First-principles data

r2SCAN+rVV10 run on Si₀.₅Ge₀.₅(100)-(2×1) with one Cl per dimer atom, etch step Cl2(g) → Cl (held as an anion, near the surface but with no covalent bond to it) + Cl (on the site's own Si and its neighbour Ge), with the surface's Si-Ge parted (the first reaction of Cl2 near the Si-Si back bond of (*Ge)(*GeCl)(*Si)SiCl), 1.22 nm² cell (remark: this method missed its lab check on barriers; another bond may react more easily; one random arrangement of the alloy) finished: activation barrier (from the adsorbed state) = 0.53 eV, transition-state energy (relative to the separated reactants) = 0.33 eV, reverse barrier = 0.62 eV, overall barrier (largest rise from any state to a later one) = 0.53 eV
transition-state theory on r2SCAN+rVV10 with RPBE's prefactor run on a single Al adatom at a B step (with a triangular microfacet) of Co(0001) (remark: this method missed its lab check on barriers; only a scale, as the barrier is under 3 kT) finished: rate per path of hopping on the terrace (250 °C) = 1.2e+11 s⁻¹, rate per path of hopping on the terrace (400 °C) = 2.2e+11 s⁻¹